Relaxed structures from a DFT study of the reaction TiBr4* → TiBr3* + Br* on Si-terminated C54-TiSi2(111) precovered with 3.7 N(CH3)2 per nm²

They can include metastable forms and reference structures, such as a clean host or a free molecule. Learned potentials proposed many of the starting structures, and made any amorphous part.

A slab (C10H30N5Si48Ti24), relaxed in rev-vdW-DF2 with the first 30 atoms held:
117
Lattice="11.8869 0 0 -3.2621 11.4608 0 0 0 25" pbc="T T F"
Si 0.07 2.651 6
Si 6.014 2.651 6
Si 2.945 6.471 6
Si 8.889 6.471 6
Si -0.123 10.292 6
Si 5.82 10.292 6
Si 3.042 1.896 6.934
Si 8.986 1.896 6.934
Si -0.026 5.716 6.934
Si 5.917 5.716 6.934
Si 2.849 9.536 6.934
Si 8.792 9.536 6.934
Ti 5.072 0.384 7.256
Ti 11.016 0.384 7.256
Ti 2.004 4.204 7.256
Ti 7.947 4.204 7.256
Ti -1.065 8.024 7.256
Ti 4.879 8.024 7.256
Ti -0.968 3.448 8.19
Ti 4.975 3.448 8.19
Ti 1.907 7.269 8.19
Ti 7.85 7.269 8.19
Ti -1.162 11.089 8.19
Ti 4.782 11.089 8.19
Si 1.062 1.936 8.512
Si 7.005 1.936 8.512
Si 3.937 5.757 8.512
Si 9.88 5.757 8.512
Si 0.868 9.577 8.512
Si 6.812 9.577 8.512
Si 3.985 1.203 9.445
Si 9.936 1.19 9.45
Si -2.155 8.841 9.443
Si 0.921 5.021 9.453
Si 6.869 5.029 9.455
Si 3.807 8.847 9.462
Si 8.878 3.444 9.723
Si 2.919 3.463 9.743
Si -0.138 7.273 9.72
Si 5.8 7.278 9.739
Si 2.734 11.091 9.708
Si 8.677 11.094 9.713
Si -0.039 2.724 10.578
Si 5.901 2.712 10.558
Si 8.774 6.525 10.576
Si 2.842 6.556 10.582
Si -0.26 10.316 10.579
Si 5.697 10.324 10.575
Ti 2.006 1.171 11.127
Ti 7.944 1.198 11.149
Ti -1.067 5.02 11.135
Ti 4.874 5.011 11.128
Ti 1.798 8.845 11.134
Ti 7.743 8.818 11.107
Ti 4.931 0.354 11.862
Ti 10.908 0.389 11.898
Ti 7.857 4.223 11.889
Ti -1.19 8.025 11.883
Ti 1.917 4.192 12.022
Ti 4.79 8.048 11.985
Si 4.021 2.7 12.209
Si 9.881 2.748 12.24
Si 6.865 6.533 12.209
Si 0.874 6.574 12.228
Si -2.22 10.328 12.209
Si 3.695 10.376 12.207
Si 0.305 2.332 12.924
Si 3.216 6.187 12.93
Si 6.043 10.214 12.949
Si 6.293 2.362 13.05
Si 9.159 6.322 13.149
Si -0.021 10.334 13.176
N 1.148 3.405 14.117
N 3.997 7.328 14.108
H 2.322 8.627 14.245
H -0.448 4.794 14.302
H 2.659 1.944 14.478
H 5.556 5.94 14.513
H 8.338 1.129 14.569
N 6.606 2.307 14.786
C 0.334 4.335 14.917
H 7.786 4.613 14.943
N 9.262 6.101 14.883
C 3.132 8.24 14.876
N -0.088 10.406 14.933
C 2.103 2.726 15.014
C 5.001 6.741 15.018
H -1.078 7.507 15.106
H -2.103 9.822 15.112
H 1.888 11.125 15.052
H 4.993 3.56 15.249
H 3.728 9.091 15.247
H 0.98 5.133 15.323
H 5.721 7.519 15.329
C 7.691 1.534 15.36
H 2.82 3.465 15.408
C 8.427 5.187 15.628
C -1.744 6.885 15.724
H 2.686 7.715 15.743
C -1.3 10.266 15.717
C 1.02 10.938 15.704
C 5.748 2.947 15.761
H -0.144 3.803 15.762
H 1.569 2.265 15.867
H 4.512 6.326 15.921
H 7.302 0.681 15.954
H 8.313 2.155 16.033
H -1.654 11.25 16.087
H 4.008 0.433 16.192
H 9.042 4.464 16.203
H 5.225 2.206 16.396
H 6.329 3.605 16.435
H 7.782 5.724 16.354
H -1.116 6.232 16.362
H 9.569 7.549 16.398
H 1.324 10.236 16.506
H -1.128 9.623 16.601
